Ga4As3Sb in Cm, +1.5% biaxial strain in the (001) plane, other dimensions held by rev-vdW-DF2 => calculated band gap E<sub>g</sub> 0.00 eV [experimental value: GaAs0.75Sb0.25 (alloy, F-43m): band gap = 1.08 eV (film, 300 K, photoemission)]
Cd2AsBr, two-dimensional (2D) nanosheet by HSE06 => calculated band gap E<sub>g</sub> 0.63 eV
Si3CGe2 in P3m1, -1.5% biaxial strain in the (10-10) plane by revPBE => calculated band gap E<sub>g</sub> 0.00 eV
wurtzite zinc oxide in #186, at p = 8 GPa by GW (G0W0 from PBE) => calculated band gap E<sub>g</sub> 2.18 eV [experimental value: ZnO (P63mc) at ambient pressure: band gap = 3.4 eV (298 K)]